Computed values

Q: What does PET-OMat-S (machine-learned potential) give for Mg3VRh4 [R-3m]?
A: The modulus of rigidity (Hill average) is 66.83 GPa, the modulus of elasticity (Hill average) is 172.8 GPa, the elastic stiffness constant C11 is 230.1 GPa, the elastic stiffness constant C12 is 94.53 GPa, the elastic stiffness constant C13 is 88.82 GPa and the elastic stiffness constant C33 is 249.2 GPa.

Task: estimate the DFT-HSE06 result for NaAgC2 [P4/mmm].
Answer: modulus of rigidity (Hill average) 18.95 GPa, modulus of elasticity (Hill average) 48.74 GPa, elastic stiffness constant C11 40.82 GPa, elastic stiffness constant C12 10.53 GPa, elastic stiffness constant C13 3.21 GPa and elastic stiffness constant C33 348.4 GPa